Computed values

Compound & Space group & Case & Theory & Remark & Activation energy for Mo-vacancy-mediated diffusion at equilibrium under Mo-rich conditions, referenced to the most stable site [eV] & Q (V_Mo mechanism, equilibrium, N-rich, from the most stable site) [eV] \\
\hline
molybdenum mononitride (MoN) & Pnma & Zr dissolved, element-rich limits at μ$_i$ = μ$_i$(pure element) or where a vacancy formation energy reaches zero, other compounds neglected & PBEsol on r2SCAN geometries & the same calculation in r2SCAN missed its lab check; the perfect host can distort, which makes this less sure; this route is in doubt & 4.09 & 3.02 \\